a (11-20)-oriented rhombohedral HfZrCN surface [R3m] (d_slab = 6.5 Å) was studied in PBE (remark: doubtful: it includes the strain energy of another functional's geometry), where its specific surface energy equals 3.14 J m⁻².
Within PBEsol, trigonal TiSnSi2O8 [P3m1] (remark: doubtful: the cell and its end members may not have kept one structure) is found to have an energy relative to the composition-weighted average of TiSi3O8 and TiSn3O8 in their P3m1 forms of 2.724 meV atom⁻¹.
Iron at the zinc position (Fe_Zn) in hexagonal ZnSe (+2% equibiaxial strain parallel to (0001), Fe doping level 25%) was studied in MS2, where its theoretical HOMO-LUMO gap equals 0.000 eV.
a (100)-oriented orthorhombic BaScO2I surface [Cmcm] (d_slab = 9.1 Å) was studied in revPBE (remark: doubtful: it includes the strain energy of another functional's geometry), where its specific surface energy equals 1.09 J m⁻².
Within LDA, a 2D slab of tetradymite-type Sb2SeTe2 [R-3m] (number of layers: 1) is found to have an E_vac − E_VBM of 5.08 eV.
Experimentally, undoped MgTe (β, wurtzite, P63mc) has a band gap of 3.49 eV (direct). A neutral Mg-on-Te antisite in wurtzite MgTe [P63mc] (under -0.5% of biaxial strain in the (0001) plane, 36-atom cell) was studied in r²SCAN, where its theoretical widest gap in the density of states around EF equals 1.240 eV and its theoretical HOMO-LUMO gap equals 0.000 eV.
Within r²SCAN, a neutral carbon-on-nitrogen antisite defect (C_N) in hexagonal TiW2CN2 [P-6m2] (24 atoms/cell) is found to have an electronic density of states near the Fermi level (within about 0.4 eV) of 0.285 states/eV per atom.
Within PBEsol, a neutral Ge vacancy (site 5 of 5) in Pb2Ge5Si5 [P3m1] (36-atom cell, from the pure elements) is found to have a defect formation enthalpy ΔHf of 2.20 eV.
orthorhombic Au3NbSe2S2 [Cmm2] was studied in PBE, where its mh* (harmonic average over directions) equals 0.480 m_e, its shear modulus (VRH average) equals 17.91 GPa, its VRH Young's modulus equals 45.60 GPa and its highest Γ-point phonon frequency of the simulation cell equals 361.2 cm⁻¹.
Within r²SCAN, a neutral native silicon interstitial (Si_i) in triclinic GeSi5 [P-1] (in the silicon-rich limit, using a cell of 24 atoms) (remark: doubtful: it includes the strain energy of another functional's geometry) is found to have a defect formation enthalpy ΔHf of 3.88 eV.
A 2D slab of monoclinic AlB5N6 [Cm] (number of layers: 1) was studied in LDA (remark: doubtful: it includes the strain energy of another functional's geometry), where its heat of formation equals -1.27 eV per atom.
A 2D slab of 6H-CdI2 [P-3m1] (4 layers thick) was studied in r²SCAN+D3(BJ), where its E_vac − E_VBM equals 6.57 eV.
Within PBEsol, a (010)-oriented orthorhombic TaNb2CN2 surface [Imm2] (d_slab = 4.4 Å) is found to have an E_vac − EF of 3.20 eV.
Within PBEsol, rhombohedral Ga2ScAlO6 [R3] (remark: doubtful) is found to have a mh* (harmonic average over directions) of 1.868 m_e.
Within PBE, Sn substituting for Sb (site 2 of 2) in AgAlSb4O12 [P2/m] (25% Sn) (remark: doubtful) is found to have an electronic density of states near the Fermi level (within about 0.4 eV) of 0.187 states/eV per atom.
Within vdW-DF-C09, a (111)-oriented cubic IrSi2 surface [Fm-3m] (d_slab = 16.4 Å) is found to have an electronic density of states near the Fermi level (within about 0.2 eV) of 0.421 states/eV per atom.
trigonal Sn3S5Se [P3m1] was studied in HSE06@PBE, where its theoretical widest gap in the density of states around EF equals 1.449 eV and its theoretical HOMO-LUMO gap equals 1.449 eV.
SnSiO4 [C2] was studied in PBE, where its lowest ω_opt(Γ) (< 0 if imaginary) equals 73.41 cm⁻¹.
Within LDA, a 2D slab of hexagonal InGaS2 [P6_3mc] (2 layers thick) (remark: doubtful) is found to have an EA of 4.28 eV.
The (11-20) surface of Al2CTe [R3m] (9.1 Å film) was studied in WC, where its EA equals 3.88 eV.
Within PBE+D3(BJ), molybdenum at the tungsten position (Mo_W) in hexagonal TaWSe4 [P-6m2] (1 of 4 replaced) is found to have an electronic density of states near the Fermi level (within about 0.4 eV) of 0.367 states/eV per atom.
Nitrogen at the oxygen position (N_O) (site 1 of 2) in tetragonal LiMnNbO4 [P4_322] (1 of 16 replaced) was studied in HSE06, where its theoretical HOMO-LUMO gap equals 1.299 eV, its total spin magnetic moment of the cell equals 19 μB and its largest local magnetic moment (spin contribution) equals 4.538 μB.
A neutral missing zirconium atom (v_Zr) in monoclinic Hf3Zr2N5 [C2/m] (30 atoms/cell) was studied in rev-vdW-DF2, where its electronic density of states near the Fermi level (within about 0.4 eV) equals 0.260 states/eV per atom.
Nitrogen at the boron position (N_B) (site 2 of 3) in hexagonal MoB2 [P6_3/mmc] (1 of 32 replaced) was studied in PBE, where its electronic density of states near the Fermi level (within about 0.4 eV) equals 0.352 states/eV per atom.
Within optB88-vdW, orthorhombic AlIn3Sb2Bi2 [Fmm2] is found to have an electronic density of states near the Fermi level (within about 0.4 eV) of 0.379 states/eV per atom.
tetragonal Pb4SiGe [P4/mmm] was studied in PBE, where its atomic volume equals 30.8 Å^3/atom.
a (11-20)-oriented O3-LiCoO2 surface (d_slab = 7.1 Å) was studied in CHGNet 0.3.0 (machine-learned potential), where its specific surface energy equals 0.79 J m⁻².
Within EAM (force field), cubic CoAg3 [Pm-3m] is found to have an atomic volume of 15.6 Å^3/atom.
Within PBEsol, a neutral missing titanium atom (v_Ti) (6-fold site) in Ti3C2Si MAX phase (48 atoms/cell) is found to have an average outward movement of the atoms coordinating the defect site of 0.076 Å and a maximum host-atom displacement of 0.078 Å.
TiMoSe4 [P-6m2] was studied in r²SCAN, where its electronic density of states near the Fermi level (within about 0.4 eV) equals 0.282 states/eV per atom.
Within PBEsol, a (100)-oriented tetragonal Hf4CN2 surface [I-4m2] (d_slab = 6.8 Å) is found to have an average distance from each atom to its closest neighbor of 2.201 Å, a z_max − z_min of the slab's atomic positions of 4.806 Å and a minimum atomic pair distance r_min of 2.134 Å.
The (11-20) surface of NiPd [R-3m] (5.3 Å film) was studied in LDA, where its average distance from each atom to its closest neighbor equals 2.438 Å, its z_max − z_min of the slab's atomic positions equals 4.027 Å and its minimum atomic pair distance r_min equals 2.399 Å.